Computed values

compound  case  functional  remark  s-projected atomic spin population (PAW sphere) [electrons]  p-orbital spin population in the atom's PAW sphere [electrons]  spin-up minus spin-down d occupation in the atom's PAW sphere [electrons]
InGaZnO4 with an amorphous structure  In atom (neighbours O at 2.11, 2.11, 2.18, 2.24, 2.25 and 2.32 Å; nearest metal Zn at 2.93 Å; 4.83 Å from the defect) at an O vacancy (charge +1; the missing O was bonded to 1 Ga and 2 Zn; nearest metals Ga at 1.7 Å, Zn at 2.1 Å, Zn at 2.4 Å, Ga at 3.2 Å and Ga at 3.4 Å)  HSE06 on r2SCAN geometries  a learned potential made the glass; it may ionize in a larger cell; this form is never the stable one in HSE06  0.009  0.004  0.001